Computed values

Compound; Symmetry; Functional; E_f [eV per atom]
At4 Ta1; C2/m; r²SCAN+D3(BJ); -0.56